DFT results

When a surface Ru atom (bonded to 9 Ru, and to Cl of the adsorbate; 1.2 Å below the adsorbate-free surface's top heavy atom) beside intact adsorbed WOCl4 on Ru(0001), with a quarter layer of O in hcp hollows (2×2) (coverage 0.99 per nm²) is calculated with RPBE ΔSCF on r2SCAN+rVV10 geometries (remark: its lab check passed, but had no case like this; at best metastable, as a reacted form is lower), the core-level Ru 3d5/2 binding energy (from the Fermi level, calibrated to one measured line) is 279.67 eV and the core-level Ru 3d5/2 binding-energy shift (relative to the substrate's own line) is -0.33 eV.